Relaxed structures from a DFT study of Ga at the coincidence interface of Cu(111) with Si-terminated 3C-SiC(111)

They can include metastable forms and reference structures, such as a clean host or a free molecule. Learned potentials proposed many of the starting structures, and made any amorphous part.

A periodic cell (C36Cu90GaSi36), relaxed in r2SCAN with the first 31 atoms held:
163
Lattice="8.8487 2.1895 0 -6.3205 6.5684 0 0 0 24.6907" pbc="T T T"
Si -6.311 6.565 21.035
Si -2.102 2.193 21.056
Si 0.854 2.906 21.062
Si 3.801 3.646 21.059
Si -4.214 4.379 21.062
Si -1.255 5.106 21.078
Si 1.691 5.828 21.056
Si -3.354 7.295 21.056
Si -0.404 8.031 21.062
C 4.23 1.941 21.624
C 2.111 4.128 21.624
C 5.064 4.869 21.624
C 1.278 1.195 21.674
C 7.186 2.686 21.674
C -0.829 3.401 21.689
C -2.945 5.589 21.689
C 0.008 6.327 21.689
C 2.941 7.057 21.674
Cu 1.317 2.078 23.549
Cu -1.25 2.238 23.498
Cu 6.401 2.279 23.549
Cu -0.014 4.308 23.487
Cu -2.566 4.429 23.487
Cu -3.741 6.535 23.498
Cu 1.226 6.544 23.498
Cu -6.311 6.565 23.499
Cu -1.185 6.579 23.487
Cu 3.686 6.581 23.549
Cu 3.895 2.175 23.578
Cu 2.481 4.3 23.578
Cu 5.029 4.463 23.578
Cu -0.006 1.453 0.898
Cu 2.559 1.46 0.908
Cu 5.101 1.457 0.901
Cu 1.258 3.619 0.901
Cu 3.804 3.648 0.919
Cu -1.277 3.65 0.874
Cu 6.321 3.664 0.909
Cu 0.021 5.814 0.874
Cu 2.532 5.821 0.908
Cu -5.041 5.856 0.898
Cu -2.502 5.856 0.874
Cu 5.051 5.868 0.901
Cu 1.289 8.014 0.898
Cu -1.247 5.108 2.943
Cu 1.281 0.734 2.961
Cu -2.52 2.927 2.958
Cu 0.004 2.915 2.957
Cu 2.543 2.916 2.973
Cu 5.078 2.918 2.973
Cu 7.6 2.917 2.961
Cu -3.773 5.123 2.956
Cu 1.28 5.099 2.958
Cu 3.808 5.113 2.973
Cu -2.499 7.301 2.957
Cu 0.029 7.29 2.956
Cu 2.55 7.299 2.961
Cu -1.254 2.19 5.015
Cu 1.281 2.189 5.021
Cu 3.819 2.192 5.027
Cu 6.347 2.186 5.022
Cu -2.509 4.384 5.018
Cu 0.02 4.374 5.018
Cu 2.552 4.373 5.027
Cu 5.074 4.38 5.028
Cu -6.298 6.57 5.016
Cu -3.764 6.579 5.013
Cu -1.234 6.569 5.017
Cu 1.295 6.559 5.015
Cu 3.817 6.572 5.021
Cu 0.015 1.459 7.062
Cu 2.564 1.467 7.084
Cu 5.093 1.472 7.089
Cu -1.247 3.643 7.075
Cu 1.295 3.635 7.09
Cu 3.819 3.649 7.107
Cu 6.337 3.655 7.085
Cu -5.023 5.848 7.061
Cu 0.04 5.835 7.073
Cu 2.557 5.826 7.083
Cu 5.069 5.841 7.09
Cu -2.501 5.853 7.073
Cu 1.297 8.019 7.062
Cu 1.293 0.745 9.103
Cu 0.014 2.895 9.146
Cu 7.601 2.912 9.104
Cu -3.773 5.136 9.143
Cu 0.06 7.297 9.144
Cu 2.573 7.291 9.102
Cu -2.533 2.922 9.167
Cu 2.567 2.914 9.182
Cu 5.086 2.931 9.183
Ga -1.233 5.11 9.185
Cu 1.31 5.077 9.164
Cu 3.814 5.103 9.181
Cu -2.478 7.329 9.165
Cu -6.293 6.568 11.114
Cu -1.301 2.147 11.195
Cu 6.346 2.128 11.216
Cu 1.24 2.224 11.214
Cu 1.365 6.533 11.19
Cu 3.879 6.598 11.208
Cu -3.769 6.651 11.189
Cu -2.509 4.406 11.298
Cu 0.016 4.359 11.301
Cu -1.208 6.569 11.298
Cu 3.815 2.199 11.357
Cu 2.568 4.382 11.351
Cu 5.084 4.373 11.358
Si -1.255 5.105 13.437
Si -6.312 6.565 13.442
Si 2.946 0.734 13.453
Si 0.839 2.939 13.454
Si 3.801 3.646 13.473
Si -4.179 4.375 13.454
Si 6.751 4.362 13.453
Si 1.706 5.841 13.452
Si -0.426 8.002 13.455
C 1.262 1.225 14.103
C 4.217 1.94 14.116
C 7.166 2.658 14.103
C -0.845 3.402 14.118
C 2.116 4.138 14.116
C 5.071 4.859 14.116
C -2.935 5.602 14.117
C 0.014 6.312 14.118
C 2.973 7.054 14.103
Si 1.268 1.218 16
Si 4.219 1.943 16.015
Si 7.169 2.666 16
Si -0.838 3.402 16.01
Si 2.117 4.136 16.015
Si 5.067 4.86 16.016
Si -2.939 5.596 16.009
Si 0.011 6.318 16.01
Si 2.965 7.053 16
C -0.418 1.697 16.628
C 2.534 2.43 16.635
C 5.488 3.156 16.635
C -2.521 3.893 16.64
C 0.428 4.616 16.64
C 3.382 5.352 16.635
C -4.626 6.084 16.627
C -1.673 6.809 16.64
C 1.277 7.535 16.628
Si -0.414 1.699 18.521
Si 2.537 2.428 18.532
Si 5.488 3.16 18.532
Si -2.522 3.892 18.537
Si 0.429 4.615 18.537
Si 3.379 5.35 18.532
Si -4.626 6.08 18.521
Si -1.673 6.809 18.537
Si 1.274 7.537 18.521
C 3.801 3.646 19.145
C -6.312 6.565 19.143
C -2.093 2.188 19.152
C 0.848 2.908 19.155
C -4.21 4.383 19.155
C -1.255 5.106 19.17
C 1.69 5.838 19.152
C -3.362 7.29 19.152
C -0.404 8.026 19.155

A periodic cell (C36Cu90GaSi36), relaxed in r2SCAN with the first 31 atoms held:
163
Lattice="8.8487 2.1895 0 -6.3205 6.5684 0 0 0 24.6907" pbc="T T T"
Si -6.311 6.565 21.035
Si -2.102 2.193 21.056
Si 0.854 2.906 21.062
Si 3.801 3.646 21.059
Si -4.214 4.379 21.062
Si -1.255 5.106 21.078
Si 1.691 5.828 21.056
Si -3.354 7.295 21.056
Si -0.404 8.031 21.062
C 4.23 1.941 21.624
C 2.111 4.128 21.624
C 5.064 4.869 21.624
C 1.278 1.195 21.674
C 7.186 2.686 21.674
C -0.829 3.401 21.689
C -2.945 5.589 21.689
C 0.008 6.327 21.689
C 2.941 7.057 21.674
Cu 1.317 2.078 23.549
Cu -1.25 2.238 23.498
Cu 6.401 2.279 23.549
Cu -0.014 4.308 23.487
Cu -2.566 4.429 23.487
Cu -3.741 6.535 23.498
Cu 1.226 6.544 23.498
Cu -6.311 6.565 23.499
Cu -1.185 6.579 23.487
Cu 3.686 6.581 23.549
Cu 3.895 2.175 23.578
Cu 2.481 4.3 23.578
Cu 5.029 4.463 23.578
Cu -0.006 1.455 0.899
Cu 2.558 1.46 0.907
Cu 5.101 1.458 0.902
Cu 1.257 3.621 0.901
Cu 3.804 3.65 0.917
Cu -1.277 3.653 0.874
Cu 6.322 3.665 0.909
Cu 0.019 5.816 0.876
Cu 2.53 5.822 0.907
Cu -5.042 5.856 0.899
Cu -2.503 5.857 0.874
Cu 5.051 5.868 0.9
Cu 1.288 8.016 0.901
Cu -1.25 5.112 2.944
Cu 1.28 0.735 2.96
Cu -2.519 2.931 2.959
Cu 0.004 2.92 2.957
Cu 2.543 2.918 2.966
Cu 5.078 2.921 2.97
Cu 7.6 2.922 2.964
Cu -3.774 5.122 2.954
Cu 1.277 5.103 2.959
Cu 3.807 5.115 2.97
Cu -2.502 7.302 2.957
Cu 0.025 7.293 2.959
Cu 2.547 7.3 2.963
Cu -1.252 2.201 5.021
Cu 1.28 2.193 5.013
Cu 3.82 2.195 5.018
Cu 6.346 2.194 5.024
Cu -2.509 4.391 5.024
Cu 0.013 4.384 5.019
Cu 2.547 4.377 5.018
Cu 5.077 4.388 5.021
Cu -6.299 6.571 5.016
Cu -3.766 6.573 5.013
Cu -1.239 6.573 5.026
Cu 1.285 6.564 5.023
Cu 3.814 6.573 5.021
Cu 0.012 1.463 7.058
Cu 2.563 1.46 7.058
Cu 5.098 1.47 7.088
Cu 1.276 3.648 7.07
Cu -1.251 3.663 7.095
Cu 3.825 3.66 7.082
Cu 6.337 3.665 7.084
Cu -5.026 5.847 7.065
Cu 0.026 5.837 7.099
Cu 2.552 5.836 7.076
Cu -2.497 5.852 7.094
Cu 5.075 5.851 7.09
Cu 1.293 8.028 7.068
Cu 1.286 0.742 9.106
Cu -0.013 2.913 9.141
Cu 7.598 2.919 9.108
Cu -3.759 5.142 9.141
Cu 0.054 7.292 9.147
Cu 2.569 7.298 9.107
Cu -2.53 2.943 9.162
Ga 2.567 2.92 9.182
Cu 5.1 2.937 9.182
Cu -1.235 5.116 9.181
Cu 1.289 5.091 9.164
Cu 3.822 5.127 9.173
Cu -2.46 7.312 9.159
Cu 0.022 0.009 11.121
Cu 6.342 2.132 11.218
Cu -1.306 2.162 11.189
Cu 1.221 2.231 11.223
Cu 1.357 6.542 11.191
Cu 3.881 6.613 11.206
Cu -3.763 6.651 11.19
Cu -2.5 4.422 11.269
Cu -0.001 4.377 11.283
Cu -1.208 6.565 11.274
Cu 3.818 2.199 11.378
Cu 2.569 4.405 11.368
Cu 5.09 4.387 11.367
Si -1.256 5.105 13.434
Si -6.313 6.563 13.447
Si 2.944 0.735 13.453
Si 0.84 2.934 13.456
Si 3.799 3.647 13.476
Si -4.183 4.376 13.452
Si 6.751 4.36 13.451
Si 1.707 5.838 13.453
Si -0.426 8.004 13.454
C 1.262 1.222 14.11
C 4.218 1.939 14.119
C 7.165 2.658 14.105
C -0.846 3.403 14.113
C 2.113 4.136 14.123
C 5.071 4.86 14.114
C -2.935 5.601 14.111
C 0.013 6.311 14.113
C 2.972 7.052 14.106
Si 1.268 1.217 16.002
Si 4.219 1.942 16.016
Si 7.168 2.666 16.001
Si -0.839 3.403 16.008
Si 2.116 4.134 16.017
Si 5.067 4.86 16.014
Si -2.939 5.595 16.007
Si 0.01 6.318 16.008
Si 2.964 7.052 16.001
C -0.418 1.698 16.628
C 2.534 2.429 16.637
C 5.487 3.157 16.635
C -2.522 3.892 16.638
C 0.427 4.616 16.64
C 3.381 5.351 16.636
C -4.626 6.082 16.628
C -1.674 6.808 16.639
C 1.276 7.535 16.627
Si -0.415 1.7 18.521
Si 2.537 2.428 18.532
Si 5.487 3.16 18.532
Si -2.522 3.892 18.537
Si 0.428 4.615 18.537
Si 3.379 5.349 18.532
Si -4.625 6.079 18.521
Si -1.673 6.809 18.537
Si 1.273 7.537 18.521
C 3.801 3.646 19.146
C -6.312 6.565 19.142
C -2.094 2.189 19.152
C 0.848 2.908 19.155
C -4.21 4.382 19.155
C -1.256 5.105 19.17
C 1.69 5.838 19.152
C -3.363 7.289 19.152
C -0.404 8.026 19.154

A periodic cell (C36Cu90GaSi36), relaxed in r2SCAN with the first 31 atoms held:
163
Lattice="8.8487 2.1895 0 -6.3205 6.5684 0 0 0 24.6907" pbc="T T T"
Si -6.311 6.565 21.035
Si -2.102 2.193 21.056
Si 0.854 2.906 21.062
Si 3.801 3.646 21.059
Si -4.214 4.379 21.062
Si -1.255 5.106 21.078
Si 1.691 5.828 21.056
Si -3.354 7.295 21.056
Si -0.404 8.031 21.062
C 4.23 1.941 21.624
C 2.111 4.128 21.624
C 5.064 4.869 21.624
C 1.278 1.195 21.674
C 7.186 2.686 21.674
C -0.829 3.401 21.689
C -2.945 5.589 21.689
C 0.008 6.327 21.689
C 2.941 7.057 21.674
Cu 1.317 2.078 23.549
Cu -1.25 2.238 23.498
Cu 6.401 2.279 23.549
Cu -0.014 4.308 23.487
Cu -2.566 4.429 23.487
Cu -3.741 6.535 23.498
Cu 1.226 6.544 23.498
Cu -6.311 6.565 23.499
Cu -1.185 6.579 23.487
Cu 3.686 6.581 23.549
Cu 3.895 2.175 23.578
Cu 2.481 4.3 23.578
Cu 5.029 4.463 23.578
Cu -0.006 1.453 0.898
Cu 2.558 1.46 0.906
Cu 5.101 1.458 0.9
Cu 1.258 3.618 0.9
Cu 3.803 3.648 0.917
Cu -1.277 3.651 0.875
Cu 6.32 3.663 0.907
Cu 0.019 5.814 0.875
Cu 2.531 5.82 0.907
Cu -5.041 5.854 0.897
Cu -2.502 5.855 0.874
Cu 5.051 5.866 0.9
Cu 1.288 8.015 0.898
Cu -1.249 5.107 2.948
Cu 1.282 0.731 2.959
Cu -2.52 2.927 2.956
Cu 0.005 2.915 2.957
Cu 2.543 2.915 2.97
Cu 5.075 2.918 2.97
Cu 7.599 2.919 2.959
Cu -3.775 5.119 2.956
Cu 1.276 5.098 2.955
Cu 3.806 5.111 2.97
Cu -2.5 7.298 2.954
Cu 0.025 7.29 2.955
Cu 2.546 7.297 2.959
Cu -1.254 2.194 5.016
Cu 1.281 2.185 5.015
Cu 3.817 2.186 5.02
Cu 6.344 2.188 5.016
Cu -2.511 4.383 5.022
Cu 0.016 4.372 5.022
Cu 2.544 4.371 5.02
Cu 5.074 4.382 5.02
Cu -6.301 6.568 5.007
Cu -3.763 6.572 5.014
Cu -1.236 6.566 5.022
Cu 1.285 6.556 5.015
Cu 3.81 6.569 5.015
Cu 0.015 1.456 7.056
Cu 2.563 1.46 7.08
Cu 5.097 1.466 7.082
Cu 1.287 3.63 7.082
Cu 3.817 3.647 7.078
Cu -1.252 3.653 7.09
Cu 6.338 3.656 7.08
Cu -5.028 5.845 7.055
Cu -2.493 5.847 7.089
Cu 0.029 5.825 7.089
Cu 2.55 5.825 7.078
Cu 5.067 5.846 7.082
Cu 1.295 8.019 7.055
Cu 1.299 0.754 9.102
Cu -0.003 2.914 9.127
Cu 7.586 2.912 9.102
Cu -3.751 5.137 9.125
Cu 1.293 5.062 9.149
Cu -2.461 7.32 9.15
Cu 0.047 7.272 9.126
Cu 2.575 7.276 9.101
Cu -2.538 2.941 9.15
Cu 2.571 2.918 9.155
Cu 5.077 2.931 9.155
Cu -1.234 5.108 9.178
Cu 3.815 5.095 9.154
Ga -6.295 6.566 11.115
Cu 6.297 2.11 11.184
Cu -1.312 2.174 11.174
Cu 1.248 2.269 11.184
Cu 1.342 6.508 11.171
Cu -3.742 6.643 11.171
Cu 3.913 6.565 11.18
Cu 3.791 2.199 11.335
Cu -2.492 4.406 11.267
Cu 0.004 4.371 11.27
Cu 2.58 4.398 11.329
Cu 5.092 4.351 11.335
Cu -1.218 6.549 11.268
Si 2.948 0.733 13.447
Si 0.84 2.932 13.444
Si -4.185 4.377 13.445
Si 6.752 4.364 13.446
Si -1.255 5.105 13.431
Si 1.704 5.84 13.445
Si -0.421 8.006 13.444
Si 3.802 3.646 13.464
Si -6.312 6.564 13.536
C 1.271 1.228 14.118
C 4.219 1.94 14.11
C 7.16 2.663 14.118
C -0.842 3.404 14.111
C 2.115 4.136 14.11
C 5.07 4.861 14.109
C -2.935 5.599 14.11
C 0.012 6.314 14.11
C 2.972 7.045 14.118
Si 1.273 1.221 16.01
Si 4.22 1.943 16.011
Si 7.165 2.669 16.01
Si -0.837 3.403 16.006
Si 2.117 4.135 16.011
Si 5.067 4.86 16.011
Si -2.939 5.595 16.006
Si 0.01 6.319 16.006
Si 2.965 7.048 16.01
C -0.417 1.699 16.63
C 2.537 2.432 16.637
C 5.485 3.158 16.637
C -2.521 3.892 16.637
C 0.429 4.617 16.637
C 3.382 5.348 16.637
C -4.625 6.083 16.63
C -1.674 6.809 16.637
C 1.275 7.535 16.63
Si -0.414 1.7 18.523
Si 2.538 2.429 18.533
Si 5.486 3.161 18.533
Si -2.522 3.892 18.535
Si 0.429 4.615 18.535
Si 3.379 5.348 18.533
Si -4.625 6.08 18.522
Si -1.673 6.809 18.535
Si 1.273 7.537 18.523
C 3.801 3.646 19.148
C -6.311 6.565 19.143
C -2.093 2.189 19.152
C 0.849 2.909 19.155
C -4.21 4.382 19.155
C -1.255 5.106 19.169
C 1.69 5.838 19.152
C -3.362 7.29 19.152
C -0.405 8.026 19.155

A periodic cell (C36Cu90GaSi36), relaxed in r2SCAN with the first 31 atoms held:
163
Lattice="8.8487 2.1895 0 -6.3205 6.5684 0 0 0 24.6907" pbc="T T T"
Si -6.311 6.565 21.035
Si -2.102 2.193 21.056
Si 0.854 2.906 21.062
Si 3.801 3.646 21.059
Si -4.214 4.379 21.062
Si -1.255 5.106 21.078
Si 1.691 5.828 21.056
Si -3.354 7.295 21.056
Si -0.404 8.031 21.062
C 4.23 1.941 21.624
C 2.111 4.128 21.624
C 5.064 4.869 21.624
C 1.278 1.195 21.674
C 7.186 2.686 21.674
C -0.829 3.401 21.689
C -2.945 5.589 21.689
C 0.008 6.327 21.689
C 2.941 7.057 21.674
Cu 1.317 2.078 23.549
Cu -1.25 2.238 23.498
Cu 6.401 2.279 23.549
Cu -0.014 4.308 23.487
Cu -2.566 4.429 23.487
Cu -3.741 6.535 23.498
Cu 1.226 6.544 23.498
Cu -6.311 6.565 23.499
Cu -1.185 6.579 23.487
Cu 3.686 6.581 23.549
Cu 3.895 2.175 23.578
Cu 2.481 4.3 23.578
Cu 5.029 4.463 23.578
Cu -0.005 1.454 0.898
Cu 2.559 1.46 0.906
Cu 5.103 1.458 0.901
Cu 1.259 3.62 0.902
Cu 3.805 3.648 0.918
Cu -1.276 3.651 0.875
Cu 6.322 3.664 0.907
Cu 0.021 5.814 0.875
Cu 2.531 5.821 0.909
Cu -5.041 5.856 0.899
Cu -2.501 5.856 0.874
Cu 5.052 5.867 0.901
Cu 1.29 8.015 0.9
Cu -1.247 5.108 2.946
Cu 1.283 0.735 2.96
Cu -2.518 2.926 2.957
Cu 0.005 2.917 2.958
Cu 2.546 2.917 2.97
Cu 5.08 2.919 2.97
Cu 7.603 2.92 2.961
Cu -3.773 5.121 2.955
Cu 1.278 5.1 2.962
Cu 3.808 5.112 2.972
Cu -2.498 7.3 2.953
Cu 0.029 7.29 2.956
Cu 2.55 7.299 2.964
Cu -1.251 2.197 5.021
Cu 1.282 2.194 5.016
Cu 3.824 2.193 5.018
Cu 6.353 2.19 5.016
Cu -2.508 4.381 5.019
Cu 0.018 4.377 5.027
Cu 2.549 4.374 5.026
Cu 5.076 4.382 5.025
Cu -6.294 6.573 5.014
Cu -3.761 6.576 5.011
Cu -1.233 6.569 5.018
Cu 1.292 6.561 5.024
Cu 3.817 6.569 5.022
Cu 0.021 1.466 7.062
Cu 2.561 1.473 7.06
Cu 5.106 1.473 7.074
Cu 1.29 3.641 7.095
Cu -1.247 3.655 7.097
Cu 3.82 3.658 7.097
Cu 6.34 3.658 7.08
Cu -5.025 5.844 7.057
Cu -2.491 5.838 7.072
Cu 0.037 5.83 7.092
Cu 2.557 5.828 7.085
Cu 5.076 5.844 7.096
Cu 1.302 8.026 7.063
Cu 1.283 0.748 9.103
Cu 0.009 2.91 9.143
Cu 7.604 2.918 9.105
Cu -3.761 5.127 9.146
Cu 0.072 7.287 9.146
Cu 2.575 7.291 9.105
Cu -2.523 2.937 9.161
Cu 2.561 2.929 9.18
Cu 5.096 2.947 9.18
Cu -1.221 5.1 9.187
Cu 1.3 5.079 9.163
Cu 3.816 5.11 9.18
Ga -2.465 7.318 9.165
Cu -6.296 6.568 11.117
Cu 6.351 2.129 11.223
Cu -1.3 2.157 11.185
Cu 1.231 2.228 11.216
Cu 1.36 6.527 11.186
Cu -3.772 6.643 11.2
Cu 3.879 6.602 11.212
Cu -2.498 4.405 11.283
Cu 0.013 4.362 11.277
Cu -1.191 6.551 11.3
Cu 3.811 2.203 11.377
Cu 2.571 4.387 11.351
Cu 5.089 4.375 11.353
Si 6.75 4.361 13.448
Si -1.257 5.106 13.439
Si -6.312 6.564 13.444
Si 2.944 0.733 13.453
Si 0.839 2.936 13.454
Si 3.801 3.645 13.476
Si -4.182 4.377 13.455
Si 1.706 5.841 13.451
Si -0.428 8.002 13.456
C 1.261 1.224 14.106
C 4.217 1.939 14.121
C 7.165 2.658 14.102
C -0.846 3.403 14.112
C 2.114 4.138 14.116
C 5.071 4.86 14.115
C -2.935 5.6 14.118
C 0.014 6.311 14.116
C 2.972 7.053 14.105
Si 1.267 1.218 16.001
Si 4.219 1.942 16.017
Si 7.168 2.667 15.999
Si -0.839 3.402 16.008
Si 2.116 4.135 16.015
Si 5.067 4.859 16.015
Si -2.939 5.595 16.01
Si 0.01 6.318 16.01
Si 2.964 7.052 16.001
C -0.419 1.698 16.627
C 2.533 2.429 16.636
C 5.487 3.157 16.635
C -2.522 3.892 16.64
C 0.428 4.615 16.639
C 3.381 5.351 16.634
C -4.626 6.083 16.628
C -1.674 6.808 16.641
C 1.276 7.535 16.627
Si -0.415 1.7 18.521
Si 2.537 2.428 18.532
Si 5.487 3.16 18.532
Si -2.522 3.892 18.537
Si 0.428 4.615 18.537
Si 3.378 5.349 18.532
Si -4.626 6.08 18.521
Si -1.673 6.809 18.537
Si 1.273 7.537 18.521
C 3.801 3.646 19.146
C -6.312 6.565 19.143
C -2.094 2.188 19.152
C 0.848 2.908 19.155
C -4.21 4.382 19.154
C -1.255 5.105 19.17
C 1.69 5.838 19.152
C -3.363 7.289 19.152
C -0.404 8.026 19.155

A periodic cell (C36Cu90GaSi36), relaxed in r2SCAN with the first 31 atoms held:
163
Lattice="8.8487 2.1895 0 -6.3205 6.5684 0 0 0 24.6907" pbc="T T T"
Si -6.311 6.565 21.035
Si -2.102 2.193 21.056
Si 0.854 2.906 21.062
Si 3.801 3.646 21.059
Si -4.214 4.379 21.062
Si -1.255 5.106 21.078
Si 1.691 5.828 21.056
Si -3.354 7.295 21.056
Si -0.404 8.031 21.062
C 4.23 1.941 21.624
C 2.111 4.128 21.624
C 5.064 4.869 21.624
C 1.278 1.195 21.674
C 7.186 2.686 21.674
C -0.829 3.401 21.689
C -2.945 5.589 21.689
C 0.008 6.327 21.689
C 2.941 7.057 21.674
Cu 1.317 2.078 23.549
Cu -1.25 2.238 23.498
Cu 6.401 2.279 23.549
Cu -0.014 4.308 23.487
Cu -2.566 4.429 23.487
Cu -3.741 6.535 23.498
Cu 1.226 6.544 23.498
Cu -6.311 6.565 23.499
Cu -1.185 6.579 23.487
Cu 3.686 6.581 23.549
Cu 3.895 2.175 23.578
Cu 2.481 4.3 23.578
Cu 5.029 4.463 23.578
Cu -0.007 1.452 0.899
Cu 2.557 1.459 0.908
Cu 5.099 1.457 0.903
Cu 1.257 3.619 0.9
Cu 3.803 3.648 0.918
Cu -1.279 3.651 0.874
Cu 6.319 3.664 0.908
Cu 0.018 5.814 0.876
Cu 2.529 5.82 0.906
Cu -5.043 5.855 0.897
Cu -2.503 5.856 0.876
Cu 5.05 5.867 0.901
Cu 1.286 8.014 0.9
Cu -1.25 5.109 2.947
Cu 1.278 0.731 2.961
Cu -2.523 2.928 2.958
Cu 0.002 2.915 2.954
Cu 2.542 2.914 2.97
Cu 5.075 2.918 2.973
Cu 7.595 2.917 2.96
Cu -3.777 5.122 2.956
Cu 1.276 5.098 2.958
Cu 3.804 5.112 2.972
Cu -2.504 7.299 2.961
Cu 0.024 7.288 2.96
Cu 2.545 7.295 2.959
Cu -1.258 2.194 5.012
Cu 1.279 2.186 5.014
Cu 3.818 2.191 5.027
Cu 6.341 2.186 5.025
Cu -2.515 4.388 5.019
Cu 0.015 4.375 5.019
Cu 2.548 4.369 5.022
Cu 5.07 4.384 5.025
Cu -6.305 6.563 5.008
Cu -3.768 6.574 5.021
Cu -1.242 6.568 5.029
Cu 1.285 6.554 5.02
Cu 3.81 6.57 5.021
Cu 0.009 1.447 7.042
Cu 2.566 1.462 7.078
Cu 5.087 1.467 7.099
Cu 1.291 3.638 7.076
Cu 3.815 3.649 7.103
Cu -1.262 3.657 7.076
Cu 6.325 3.654 7.078
Cu -5.033 5.844 7.061
Cu -2.501 5.846 7.099
Cu 0.023 5.834 7.092
Cu 2.551 5.821 7.079
Cu 5.066 5.848 7.091
Cu 1.289 8.015 7.063
Cu 1.297 0.733 9.106
Ga 0.001 2.906 9.149
Cu 7.583 2.894 9.104
Cu -3.768 5.135 9.141
Cu 0.044 7.281 9.146
Cu 2.566 7.287 9.103
Cu -2.552 2.935 9.163
Cu 2.579 2.913 9.183
Cu 5.08 2.928 9.183
Cu -1.247 5.119 9.188
Cu 1.299 5.087 9.163
Cu 3.807 5.105 9.175
Cu -2.475 7.315 9.164
Cu -6.3 6.563 11.122
Cu -1.32 2.147 11.2
Cu 6.338 2.125 11.215
Cu 1.243 2.221 11.231
Cu 1.351 6.532 11.187
Cu -3.766 6.643 11.183
Cu 3.878 6.6 11.203
Cu -2.508 4.416 11.283
Cu 0.004 4.376 11.303
Cu -1.212 6.563 11.277
Cu 3.805 2.193 11.36
Cu 2.569 4.392 11.356
Cu 5.076 4.368 11.351
Si -1.253 5.103 13.439
Si -6.314 6.566 13.447
Si 2.944 0.735 13.45
Si 0.839 2.939 13.456
Si 3.802 3.649 13.473
Si -4.183 4.377 13.45
Si 6.752 4.361 13.455
Si 1.705 5.841 13.45
Si -0.424 8.005 13.454
C 1.262 1.224 14.107
C 4.217 1.941 14.113
C 7.165 2.658 14.108
C -0.845 3.403 14.121
C 2.116 4.14 14.118
C 5.071 4.862 14.115
C -2.935 5.602 14.11
C 0.013 6.313 14.114
C 2.972 7.054 14.103
Si 1.268 1.218 16.001
Si 4.219 1.943 16.014
Si 7.169 2.667 16.002
Si -0.838 3.403 16.011
Si 2.117 4.136 16.015
Si 5.067 4.861 16.015
Si -2.939 5.596 16.007
Si 0.011 6.319 16.009
Si 2.964 7.053 16
C -0.418 1.698 16.629
C 2.534 2.43 16.635
C 5.487 3.158 16.634
C -2.521 3.893 16.639
C 0.429 4.617 16.64
C 3.382 5.352 16.635
C -4.626 6.084 16.627
C -1.674 6.809 16.638
C 1.277 7.535 16.628
Si -0.414 1.7 18.522
Si 2.537 2.429 18.532
Si 5.487 3.161 18.532
Si -2.522 3.893 18.537
Si 0.429 4.616 18.537
Si 3.379 5.35 18.532
Si -4.625 6.08 18.521
Si -1.673 6.809 18.536
Si 1.274 7.537 18.521
C 3.801 3.646 19.146
C -6.312 6.565 19.143
C -2.094 2.189 19.152
C 0.848 2.908 19.155
C -4.21 4.383 19.155
C -1.255 5.106 19.17
C 1.69 5.838 19.153
C -3.363 7.29 19.152
C -0.405 8.026 19.154
